Computed values

## C on Si's site near the interface of pseudomorphic Si0.75Ge0.25 on Si(001), in Si0.75Ge0.25, 2.1 Å from interface 1, bonded to 4 Si atoms
TASK results
remark: one site in one model; shallow levels aren't counted
thermodynamically stable charge state for all Fermi levels in the Si0.75Ge0.25 gap: 0.00 e

## N on Si's site with added H near the interface of SiO2 on Si0.75Ge0.25(001) strained to Si, 3.8 Å from interface 1 on the Si0.75Ge0.25 side
HISS results
remark: one site in one model; shallow levels aren't counted; the passivant doesn't stay bonded at the defect
thermodynamically stable charge state for all Fermi levels in the Si0.75Ge0.25 gap: 0.00 e